Task: estimate the HSE12s result for Mg₃Y₆Al₂In (No. 71).
Answer: density of states within about 0.4 eV of the Fermi energy 0.511 states/eV per atom

Task: estimate the DFT-r2SCAN result for Sr2LaRu3O9 (P-3m1).
Answer: density of states within about 0.4 eV of the Fermi energy 0.363 states/eV per atom, spin polarization near the Fermi level -72.19 %, maximum zone-centre vibrational frequency of the computational cell 679.0 1/cm and largest local magnetic moment (spin contribution) 1.095 μ_B

Task: estimate the DFT-r2SCAN result for YFe₂Si₂ (No. 69).
Answer: density of states within about 0.4 eV of the Fermi energy 0.812 states/eV per atom and maximum zone-centre vibrational frequency of the computational cell 436.2 1/cm

Task: estimate the optB88-vdW result for La3Y2LuSb3As3 (Cm).
Answer: density of states within about 0.4 eV of the Fermi energy 0.171 states/eV per atom